Computed values

At the DFT-r2SCAN level, monoclinic Ba5In2Sn5 [C2/m] shows a Ba 5p PDOS per atom integrated over occupied states of 6.0, an occupied Ba 5p band center relative to the Fermi level of -14.02 eV, an In 5s PDOS per atom integrated over occupied states of 1.3, an occupied In 5s band center relative to the Fermi level of -5.56 eV, an In 5p PDOS per atom integrated over occupied states of 2.2 and an occupied In 5p band center relative to the Fermi level of -2.86 eV. At the r²SCAN+U level, trigonal BaIrMnO6 [P312] shows an O 2p PDOS per atom integrated over occupied states of 4.9 and a VBM-referenced center of mass of the occupied O 2p partial DOS of -3.33 eV. At the r²SCAN+rVV10 level, tetragonal AlAu2GaSe4 [I-4] shows an Au 5d PDOS per atom integrated over occupied states of 9.7, a VBM-referenced center of mass of the occupied Au 5d partial DOS of -3.28 eV, a Ga 4s PDOS per atom integrated over occupied states of 1.1, a VBM-referenced center of mass of the occupied Ga 4s partial DOS of -7.94 eV, a Ga 4p PDOS per atom integrated over occupied states of 1.7 and an Al 3p PDOS per atom integrated over occupied states of 1.7. According to DFT-r2SCAN, tetragonal Al12FeHf3 [P4/mmm] has a Hf 5d PDOS per atom integrated over occupied states of 3.6, an occupied Hf 5d band center relative to the Fermi level of -2.86 eV, a Fe 3d PDOS per atom integrated over occupied states of 7.0, an occupied Fe 3d band center relative to the Fermi level of -2.30 eV, an Al 3p PDOS per atom integrated over occupied states of 2.1 and an occupied Al 3p band center relative to the Fermi level of -4.31 eV. According to DFT-r2SCAN, ZrTa2Co9 [R-3m] has a Zr 4d PDOS per atom integrated over occupied states of 3.2, an occupied Zr 4d band center relative to the Fermi level of -2.76 eV, a Ta 5d PDOS per atom integrated over occupied states of 4.1, an occupied Ta 5d band center relative to the Fermi level of -2.60 eV, a Co 3d PDOS per atom integrated over occupied states of 7.8 and an occupied Co 3d band center relative to the Fermi level of -2.82 eV. At the r²SCAN+rVV10 level, Cs4CdSb2Cl12 [R-3m] shows a Sb 5p PDOS per atom integrated over occupied states of 2.0, a Cl 3p PDOS per atom integrated over occupied states of 5.6 and a VBM-referenced center of mass of the occupied Cl 3p partial DOS of -2.45 eV. According to DFT-r2SCAN, orthorhombic Na2Pd3S4 [Fddd] has a Pd 4d PDOS per atom integrated over occupied states of 8.9, a VBM-referenced center of mass of the occupied Pd 4d partial DOS of -2.94 eV, a S 3p PDOS per atom integrated over occupied states of 4.6 and a VBM-referenced center of mass of the occupied S 3p partial DOS of -3.34 eV. At the r²SCAN+rVV10 level, triclinic C15H12Br2O3 [P-1] shows a C 2p PDOS per atom integrated over occupied states of 2.7, a VBM-referenced center of mass of the occupied C 2p partial DOS of -5.03 eV, a H 1s PDOS per atom integrated over occupied states of 0.7, a VBM-referenced center of mass of the occupied H 1s partial DOS of -5.56 eV, an O 2p PDOS per atom integrated over occupied states of 4.3 and a VBM-referenced center of mass of the occupied O 2p partial DOS of -4.10 eV. According to r²SCAN+rVV10, monoclinic C18H22Cl4N10O3Re2 [C2/m] has a Re 5d PDOS per atom integrated over occupied states of 4.7, a VBM-referenced center of mass of the occupied Re 5d partial DOS of -3.75 eV, a C 2p PDOS per atom integrated over occupied states of 2.8, a VBM-referenced center of mass of the occupied C 2p partial DOS of -5.98 eV, an O 2p PDOS per atom integrated over occupied states of 4.7 and a VBM-referenced center of mass of the occupied O 2p partial DOS of -4.14 eV. At the DFT-r2SCAN level, tetragonal AuCuLaSn2 [P4/nmm] shows an Au 5d PDOS per atom integrated over occupied states of 9.6, an occupied Au 5d band center relative to the Fermi level of -4.95 eV, a Sn 5s PDOS per atom integrated over occupied states of 1.5, an occupied Sn 5s band center relative to the Fermi level of -7.68 eV, a Sn 5p PDOS per atom integrated over occupied states of 3.0 and an occupied Sn 5p band center relative to the Fermi level of -3.07 eV. According to DFT-r2SCAN, tetragonal Ag4AuGa4 [I4/mmm] has a Ga 4p PDOS per atom integrated over occupied states of 2.2 and an occupied Ga 4p band center relative to the Fermi level of -4.08 eV. At the r²SCAN+U level, double perovskite NiO6Sr2U shows a Ni 3d PDOS per atom integrated over occupied states of 8.2, a VBM-referenced center of mass of the occupied Ni 3d partial DOS of -2.76 eV, a U 6d PDOS per atom integrated over occupied states of 1.8, a VBM-referenced center of mass of the occupied U 6d partial DOS of -3.66 eV, a U 5f PDOS per atom integrated over occupied states of 2.4 and a VBM-referenced center of mass of the occupied U 5f partial DOS of -2.31 eV. According to r²SCAN+rVV10, NiP2S6 [C2] has a Ni 3d PDOS per atom integrated over occupied states of 8.5, a VBM-referenced center of mass of the occupied Ni 3d partial DOS of -2.73 eV, a P 3p PDOS per atom integrated over occupied states of 3.0, a S 3p PDOS per atom integrated over occupied states of 4.4 and a VBM-referenced center of mass of the occupied S 3p partial DOS of -2.84 eV. According to DFT-r2SCAN, monoclinic IrLa2Si [P2_1/m] has a Si 3p PDOS per atom integrated over occupied states of 2.9 and an occupied Si 3p band center relative to the Fermi level of -2.63 eV. According to r²SCAN+rVV10, C17H20AlNS [P-1] has a N 2p PDOS per atom integrated over occupied states of 3.6, a VBM-referenced center of mass of the occupied N 2p partial DOS of -5.10 eV, a H 1s PDOS per atom integrated over occupied states of 0.8, a VBM-referenced center of mass of the occupied H 1s partial DOS of -5.49 eV, an Al 3p PDOS per atom integrated over occupied states of 1.2 and a VBM-referenced center of mass of the occupied Al 3p partial DOS of -3.19 eV. According to DFT-r2SCAN, tetragonal CuTi2Zr [P4/mmm] has a Zr 4d PDOS per atom integrated over occupied states of 3.3, an occupied Zr 4d band center relative to the Fermi level of -1.50 eV, a Ti 3d PDOS per atom integrated over occupied states of 2.9, an occupied Ti 3d band center relative to the Fermi level of -1.40 eV, a Cu 3d PDOS per atom integrated over occupied states of 9.6 and an occupied Cu 3d band center relative to the Fermi level of -3.58 eV. According to r²SCAN+U, monoclinic AgCuF8Pd2 [C2/m] has an Ag 4d PDOS per atom integrated over occupied states of 9.7, an occupied Ag 4d band center relative to the Fermi level of -1.58 eV, a Cu 3d PDOS per atom integrated over occupied states of 9.1, an occupied Cu 3d band center relative to the Fermi level of -4.47 eV, a Pd 4d PDOS per atom integrated over occupied states of 8.2 and an occupied Pd 4d band center relative to the Fermi level of -2.24 eV. At the DFT-r2SCAN level, NASICON-type CdO24P6Zr4 shows a Cd 4d PDOS per atom integrated over occupied states of 10, a VBM-referenced center of mass of the occupied Cd 4d partial DOS of -6.67 eV, a Zr 4d PDOS per atom integrated over occupied states of 1.7, a VBM-referenced center of mass of the occupied Zr 4d partial DOS of -3.93 eV, a P 3p PDOS per atom integrated over occupied states of 1.0 and a VBM-referenced center of mass of the occupied P 3p partial DOS of -5.02 eV. According to DFT-r2SCAN, monoclinic CdCuO2Rb [P2/c] has an O 2p PDOS per atom integrated over occupied states of 5.2 and a VBM-referenced center of mass of the occupied O 2p partial DOS of -2.73 eV. At the DFT-r2SCAN level, orthorhombic CeRhSb [Pnma] shows a Sb 5s PDOS per atom integrated over occupied states of 1.4, an occupied Sb 5s band center relative to the Fermi level of -9.76 eV, a Sb 5p PDOS per atom integrated over occupied states of 3.4 and an occupied Sb 5p band center relative to the Fermi level of -3.17 eV. At the DFT-r2SCAN level, cubic Mg2NOY6 [Fm-3m] shows an Y 4d PDOS per atom integrated over occupied states of 2.1, an occupied Y 4d band center relative to the Fermi level of -1.38 eV, an O 2p PDOS per atom integrated over occupied states of 4.9, an occupied O 2p band center relative to the Fermi level of -5.96 eV, a N 2p PDOS per atom integrated over occupied states of 4.1 and an occupied N 2p band center relative to the Fermi level of -3.88 eV. At the DFT-r2SCAN level, monoclinic Ge4La3Mg2 [C2/m] shows a Ge 4p PDOS per atom integrated over occupied states of 3.2 and an occupied Ge 4p band center relative to the Fermi level of -2.37 eV. At the r²SCAN+rVV10 level, BiAlS3 [Ama2] shows a Bi 6s PDOS per atom integrated over occupied states of 2.0, a VBM-referenced center of mass of the occupied Bi 6s partial DOS of -9.68 eV, a Bi 6p PDOS per atom integrated over occupied states of 2.1, an Al 3p PDOS per atom integrated over occupied states of 1.6, a S 3p PDOS per atom integrated over occupied states of 4.7 and a VBM-referenced center of mass of the occupied S 3p partial DOS of -2.35 eV. At the r²SCAN+rVV10 level, orthorhombic Cu2GeHgSe2Te2 [Fmm2] shows a Cu 3d PDOS per atom integrated over occupied states of 9.8, an occupied Cu 3d band center relative to the Fermi level of -2.30 eV, a Hg 5d PDOS per atom integrated over occupied states of 10, an occupied Hg 5d band center relative to the Fermi level of -7.37 eV, a Ge 4s PDOS per atom integrated over occupied states of 1.4 and an occupied Ge 4s band center relative to the Fermi level of -9.84 eV.